Simulation summary

D03-ordered triiron aluminide, -1% biaxial strain in the (111) plane | PBEsol | cell volume per atom: 11.2 Å^3/atom
orthorhombic AuInSr$_{2}$ (Amm2, No. 38) | MACE-MPA-0 (machine-learned potential) | cell volume per atom: 33.1 Å^3/atom
Au2AgCu2In2 (C2/m) | PBEsol | cell volume per atom: 16.6 Å^3/atom
Sc2Ni4AlSi3 (P-4m2) | r2SCAN | cell volume per atom: 13.9 Å^3/atom
Co3RuNi4Si4 (P-1), -2% biaxial strain in the (100) plane | PBEsol | cell volume per atom: 10.6 Å^3/atom
monoclinic CGe$_{3}$Si (Cm, No. 8) | r2SCAN | cell volume per atom: 17.4 Å^3/atom
anti-CdI2-type dititanium oxide (P$\bar{3}$m1, No. 164), -1% uniaxial strain along [1-100] | PBEsol | cell volume per atom: 11.8 Å^3/atom
cubic Pb$_{3}$S$_{4}$Zn (P$\bar{4}$3m, No. 215) | r2SCAN | cell volume per atom: 31.0 Å^3/atom
CaAg2Si2 (I4/mmm), -2.4% biaxial strain in the (100) plane | HSE06 | cell volume per atom: 18.6 Å^3/atom
tetragonal CdMnSi (P4/nmm, No. 129) | r2SCAN+rVV10 | cell volume per atom: 15.8 Å^3/atom
trigonal C$_{6}$Nb$_{3}$Ta$_{2}$Ti (P3m1, No. 156) | PET-MAD-S 1.6 (machine-learned potential) | cell volume per atom: 13.9 Å^3/atom
GeSiO4 (P-421m) | PBEsol | cell volume per atom: 8.6 Å^3/atom